DFT results

Within optB88-vdW, Ir substituting for Pt (10-fold site) in MoPt2Si3 [Pmc21] (1 in 8) is found to have a density of states within about 0.4 eV of the Fermi energy of 0.203 states/eV per atom.

A neutral Zr vacancy in Zr2Cr3Si [P63/mmc] (36-atom cell, from the pure elements) was studied in r2SCAN meta-GGA, where its defect formation enthalpy ΔH_f equals 3.72 eV.

The neutral point defect B_i in Ti2Ni3Cu3 [R32] (32-atom cell, from the pure elements) was studied in MACE-MPA-0 (machine-learned potential), where its defect formation enthalpy ΔH_f equals 0.58 eV.

Within GGA-PBEsol, Co5Se8 [F-43m] is found to have a density of states within about 0.4 eV of the Fermi energy of 0.668 states/eV per atom, an isotropic shear modulus μ (Hill approximation) of 33.37 GPa, a Young's modulus (Voigt–Reuss–Hill average) of 86.81 GPa, a single-crystal elastic constant C11 of 109.7 GPa, a single-crystal elastic constant C12 of 54.12 GPa and a single-crystal elastic constant C44 of 37.69 GPa.

LaPdIn(10-10) surface [P-62m] (19.7 Å film) was studied in HSE06 hybrid DFT, where its calculated energy band gap equals 0.00 eV.

Mg2Cd3Se2Te3(010) surface [Imm2] (6.7 Å film) was studied in r²SCAN+rVV10, where its ionisation energy equals 5.71 eV.

The point defect Si_Al in Pt2CuAl [P4/mmm] (25% Si) was studied in LDA+SOC, where its density of states within about 0.4 eV of the Fermi energy equals 0.234 states/eV per atom.

Within DFT-LDA, the neutral point defect V_Zr in LaZrTe3 [C2/m] (30-atom cell, from the pure elements) (remark: doubtful: it includes the strain energy of another functional's geometry) is found to have a defect formation enthalpy ΔH_f of 2.21 eV.

AgAs2(100) surface [P2_1/c] (11.7 Å film) was studied in HSE06 hybrid DFT (remark: doubtful: it includes the strain energy of another functional's geometry), where its surface energy σ equals 0.19 J/m2.

YRh2Sn(10-10) surface [P6_3/mmc] (7.7 Å film) was studied in r2SCAN meta-GGA, where its density of states within about 0.2 eV of the Fermi energy equals 0.759 states/eV per atom.

The (110) surface of Cs2KIrF6 [Fm-3m] (12.8 Å film) was studied in GGA-PBEsol, where its surface energy σ equals 0.34 J/m2.

Ba2BiNbO6 [C2/m] was studied in r²SCAN+rVV10, where its formation energy from the elements equals -2.76 eV/atom.

Within GGA-PBEsol, the point defect N_As in B4PAsSb2 [Pmm2] (1 in 8) is found to have a ΔE_sub of 1.54 eV.

CsNaSb [I4/mmm] was studied in HSE06 hybrid DFT, where its calculated energy band gap equals 0.45 eV.

MgAuBiTe3(010) surface [P2_1/m] (8.8 Å film) was studied in GGA-PBEsol, where its conduction band minimum below the vacuum level equals 4.15 eV.

Ta5W(010) surface [Cmmm] (13.8 Å film) was studied in HISS, where its density of states within about 0.2 eV of the Fermi energy equals 0.944 states/eV per atom.